Computed values

P4/nmm SmSF(001) on P4/nmm LaSF(101), fit 3 was studied in r2SCAN+rVV10 with HSE06 band edges (remark: 4f levels left out), where its valence band offset of SmSF with respect to LaSF equals -0.216 eV and its conduction band offset of SmSF with respect to LaSF equals -0.531 eV.
Within r2SCAN+rVV10 with HSE06 band edges, orthorhombic LaYO3 (100) on a tetragonal SrHCl (001) substrate is found to have a valence band offset of LaYO3 with respect to SrHCl of -0.521 eV and a conduction band offset of LaYO3 with respect to SrHCl of 0.794 eV.
monoclinic Cu2SnS3 (010) on a monoclinic Y2SiO5 (20-1) substrate was studied in r2SCAN+rVV10 with HSE06 band edges, where its valence band offset of Cu2SnS3 with respect to Y2SiO5 equals 3.55 eV and its conduction band offset of Cu2SnS3 with respect to Y2SiO5 equals -2.41 eV.
cubic GeTe (111) on a hexagonal Li3P (10-10) substrate, fit 2 was studied in r2SCAN+rVV10 with HSE06 band edges, where its valence band offset of GeTe with respect to Li3P equals 1.10 eV and its conduction band offset of GeTe with respect to Li3P equals 0.0979 eV.
P-3m1 TiS2(0001) on P-4m2 InGaSb2(112) [zincblende (110)] was studied in r2SCAN+rVV10 with HSE06 band edges, where its valence band offset of TiS2 with respect to InGaSb2 equals -0.236 eV and its conduction band offset of TiS2 with respect to InGaSb2 equals 0.266 eV.
Within r2SCAN+rVV10 with HSE06 band edges, I-43d Sc4C3(100) on I41/a CaWO4(001) is found to have a valence band offset of Sc4C3 with respect to CaWO4 of 5.17 eV and a conduction band offset of Sc4C3 with respect to CaWO4 of 0.561 eV.
Fm-3m SrTe(100) on Pn-3m Ag2O(100) was studied in r2SCAN+rVV10 with HSE06 band edges, where its valence band offset of SrTe with respect to Ag2O equals 0.684 eV and its conduction band offset of SrTe with respect to Ag2O equals 1.85 eV.
cubic Cu2O (111) on a 4H SiC (0001)A substrate was studied in r2SCAN+rVV10 with HSE06 band edges, where its valence band offset of Cu2O with respect to SiC equals 0.530 eV and its conduction band offset of Cu2O with respect to SiC equals -0.659 eV.
hexagonal ZnO (0001)A on a hexagonal MoSe2 (0001) substrate was studied in r2SCAN+rVV10 with HSE06 band edges, where its valence band offset of ZnO with respect to MoSe2 equals -0.367 eV and its conduction band offset of ZnO with respect to MoSe2 equals 0.754 eV.
Within r2SCAN+rVV10 with HSE06 band edges, Fm-3m Na2O(110) on P42/mnm SnO2(100), fit 3 is found to have a valence band offset of Na2O with respect to SnO2 of 1.75 eV and a conduction band offset of Na2O with respect to SnO2 of 2.49 eV.
cubic SiGe (110) on a cubic CaS (100) substrate was studied in r2SCAN+rVV10 with HSE06 band edges, where its valence band offset of SiGe with respect to CaS equals 2.40 eV and its conduction band offset of SiGe with respect to CaS equals 0.0167 eV.
Within r2SCAN+rVV10 with HSE06 band edges, monoclinic Ag2SiS3 (10-1) on a rhombohedral YI3 (0001) substrate is found to have a valence band offset of Ag2SiS3 with respect to YI3 of 0.688 eV and a conduction band offset of Ag2SiS3 with respect to YI3 of -0.185 eV.
Within r2SCAN+rVV10 with HSE06 band edges, hexagonal CdSe (10-10) on a cubic GeTe (100) substrate, fit 2 is found to have a valence band offset of CdSe with respect to GeTe of -1.64 eV and a conduction band offset of CdSe with respect to GeTe of -0.466 eV.
orthorhombic ZrO2 (110) on a monoclinic SrBi2O4 (100) substrate was studied in r2SCAN+rVV10 with HSE06 band edges, where its valence band offset of ZrO2 with respect to SrBi2O4 equals -0.399 eV and its conduction band offset of ZrO2 with respect to SrBi2O4 equals 1.57 eV.
monoclinic In6S7 (001) on an orthorhombic LiC (112) substrate was studied in r2SCAN+rVV10 with HSE06 band edges, where its valence band offset of In6S7 with respect to LiC equals 2.66 eV and its conduction band offset of In6S7 with respect to LiC equals -1.28 eV.
Within r2SCAN+rVV10 with HSE06 band edges, tetragonal BaO2 (001) on an orthorhombic ZrGeTe4 (010) substrate is found to have a valence band offset of BaO2 with respect to ZrGeTe4 of -1.15 eV and a conduction band offset of BaO2 with respect to ZrGeTe4 of 2.07 eV.
cubic BeS (110) on a monoclinic ZnV2O6 (201) substrate was studied in r2SCAN+rVV10 with HSE06 band edges, where its valence band offset of BeS with respect to ZnV2O6 equals 1.21 eV and its conduction band offset of BeS with respect to ZnV2O6 equals 1.71 eV.
orthorhombic YF3 (010) on a cubic HfO2 (110) substrate was studied in r2SCAN+rVV10 with HSE06 band edges, where its valence band offset of YF3 with respect to HfO2 equals -3.63 eV and its conduction band offset of YF3 with respect to HfO2 equals 1.26 eV.
rhombohedral RbHoS2 (10-14) on a hexagonal WSe2 (0001) substrate was studied in r2SCAN+rVV10 with HSE06 band edges (remark: 4f levels left out), where its valence band offset of RbHoS2 with respect to WSe2 equals -0.159 eV and its conduction band offset of RbHoS2 with respect to WSe2 equals 1.58 eV.
orthorhombic CsO (013) on a cubic LiCl (100) substrate, fit 2 was studied in r2SCAN+rVV10 with HSE06 band edges, where its valence band offset of CsO with respect to LiCl equals 6.02 eV and its conduction band offset of CsO with respect to LiCl equals 1.35 eV.
tetragonal FeGa3 (001) on a cubic CdS (110) substrate, fit 2 was studied in r2SCAN+rVV10 with HSE06 band edges, where its valence band offset of FeGa3 with respect to CdS equals 1.42 eV and its conduction band offset of FeGa3 with respect to CdS equals 0.232 eV.
orthorhombic YScO3 (001) on a cubic KH (100) substrate, fit 3 was studied in r2SCAN+rVV10 with HSE06 band edges, where its valence band offset of YScO3 with respect to KH equals -0.158 eV and its conduction band offset of YScO3 with respect to KH equals 1.64 eV.
Within r2SCAN+rVV10 with HSE06 band edges, cubic ZnTe (100) on a tetragonal SnO (001) substrate is found to have a valence band offset of ZnTe with respect to SnO of 0.191 eV and a conduction band offset of ZnTe with respect to SnO of 1.98 eV.
Within r2SCAN+rVV10 with HSE06 band edges, Pnnm OsP2(010) on Fd-3m Si(111), fit 2 is found to have a valence band offset of OsP2 with respect to Si of -0.964 eV and a conduction band offset of OsP2 with respect to Si of -0.703 eV.